Relaxed structures from a DFT study of an ordered alloy with S on 1 of 8 P sites in InP (F-43m); neutral In8P7S cell of symmetry F-43m, in shear on (111) along [11-2]

They can include metastable forms, forms that only their symmetry keeps from distorting, and reference structures, such as a clean host or a free molecule. Many lattices were held, and may come from another functional.

The crystal with its guest (In8P7S), relaxed in r2SCAN with the lattice free:
{"group": "Imm2", "cell": {"a": 8.404, "b": 8.404, "c": 11.884}, "sites": [["In", "4c", 0.2439, 0.5, 0.7518], ["In", "4c", 0.249, 0, 0.7552], ["In", "4d", 0, 0.2489, 0.0043], ["In", "4d", 0, 0.2561, 0.5076], ["P", "2a", 0, 0, 0.8797], ["P", "2b", 0, 0.5, 0.3788], ["P", "2b", 0, 0.5, 0.8807], ["P", "8e", 0.2492, 0.2508, 0.1297], ["S", "2a", 0, 0, 0.3797]]}
